Calculated properties

[PBE] ordered Ge0.25Si0.75O2 in C2: calculated smallest direct gap = 4.678 eV
[PBEsol] CoAg in P3m1, -1% biaxial strain in the (0001) plane: volume = 14 Å³ per atom
[PBEsol] α-germanium nitride, (0001) in-plane biaxial strain of -1.6%: energy relative to the unstrained cell = 6.994 meV/atom, mean in-plane stress, positive in tension = -5.660 GPa
[PBE] TmYAg2 in Fm-3m, +0.75% biaxial strain in the (111) plane: volume = 25 Å³ per atom
[PBEsol] La6ZnGeC2 in P4/mmm: lattice constant a = 5.089 Å, lattice constant c = 10.19 Å, density = 6.263 g/cm³, mean distance to the nearest neighbour = 2.752 Å
[PET-OMat-S (machine-learned potential)] ordered Ta0.5Nb0.5C in P-6m2 (remark: without LO-TO splitting): highest zone-center phonon = 659 cm⁻¹
[PBEsol] Al7Te10 in R32, -0.5% biaxial strain in the (10-10) plane (remark: doubtful: the k-points may have missed a band edge, or a crossing of bands): calculated band gap = 1.4 eV
[PET-OMat-S (machine-learned potential)] Ir2Pd4Ge2Si in Pm (remark: without LO-TO splitting): highest zone-center phonon = 358 cm⁻¹
[PBEsol] Al2Sc3N5 in Immm: density = 4.258 g/cm³, mean distance to the nearest neighbour = 2.106 Å, lattice constant a = 3.034 Å, lattice constant b = 4.389 Å, lattice constant c = 15.16 Å, mean distance from the Al site to its 6 nearest neighbours = 2.107 Å
[revPBE] antiperovskite Sr3PbO in Pm-3m: bulk modulus = 38 GPa
[r2SCAN] Cu2V3TaO8 in R-3m: largest spin moment on one atom = 1.880 μB
[PBE] La2RuVO6 in P4/mmm: spin polarisation near the Fermi level = 67.80 %